Computed values

Calculations on orthorhombic intermetallic Ru3Pt (Imm2, No. 44) with r²SCAN (remark: doubtful: it includes the strain energy of another functional's geometry) yield a ΔH_mix from the P63/mmc end members Ru and Pt of 48.56 meV atom⁻¹.